Simulation summary

Compound & Theory & Remark & Thermochemical threshold at 0 K [eV] \\
\hline
the gas-phase dissociative electron attachment e⁻ + BrNO → NBr + O⁻ & ωB97M-V//ωB97X-D3(BJ) & not checked against measurements & 3.97 \\
O atom elimination from MoO$_2$H$_2$ upon gas-phase electron capture to leave the Mo(O)H$_2$⁻ anion & CCSD(T)//ωB97X-D3(BJ) & not checked against measurements; some of this molecule's thresholds have a large triples correction; a ground state's spin is unsure; spin-contaminated & 5.28 \\
Ga⁺ + H$_2$O + 2e⁻ product channel in the electron ionization of gas-phase Ga(OH$_2$) & r²SCAN-D4//ωB97X-D3(BJ) & not checked against measurements & 6.40 \\
the gas-phase ion-pair formation e⁻ + ZnCl(OEt) → Zn(OEt)⁺ + Cl⁻ + e⁻ & CCSD(T)//ωB97X-D3(BJ) & not checked against measurements & 9.12 \\